Calculated properties

[r2SCAN+rVV10] C19H15ClN2O [P-1]: formation enthalpy = -0.1 eV atom⁻¹
[r2SCAN+rVV10] orthorhombic PtSr3Sb2 [Pnma]: formation enthalpy = -1.2 eV atom⁻¹
[r²SCAN] orthorhombic RuNiY2 [Amm2]: formation enthalpy = -0.3 eV atom⁻¹
[r²SCAN] monoclinic InCu2Sr2 [C2/c]: formation enthalpy = -0.2 eV atom⁻¹
[r2SCAN+rVV10] rhombohedral ordered YSb0.5P0.5 [R-3m]: formation enthalpy = -1.6 eV atom⁻¹
[r2SCAN+U] monoclinic U4Ba3O12 [C2/m]: formation enthalpy = -3.5 eV atom⁻¹
[r2SCAN+rVV10] orthorhombic TlK2S2 [Cmc21]: formation enthalpy = -0.9 eV atom⁻¹
[r²SCAN] orthorhombic Pd4Ca5 [Pnma]: formation enthalpy = -0.6 eV atom⁻¹
[r²SCAN] Sr3ZnAl3 [C2/m]: formation enthalpy = -0.2 eV atom⁻¹
[r²SCAN] orthorhombic In9Ni4Mg11 [Cmmm]: formation enthalpy = -0.1 eV atom⁻¹
[r²SCAN] NiCu3Ga2 [C2/m]: formation enthalpy = -0.1 eV atom⁻¹
[r²SCAN] rhombohedral Pd6La2Ge [R-3m]: formation enthalpy = -0.8 eV atom⁻¹